Calculated properties

r²SCAN, of the electrons alone, at long wavelengths run on NaYSe2 (R-3m) finished: n_max − n_min = 0.282, index of refraction (n) = 2.326
r²SCAN run on monoclinic double perovskite Sr2HoSbO6 (remark: 4f levels left out) finished: computed band gap = 4.72 eV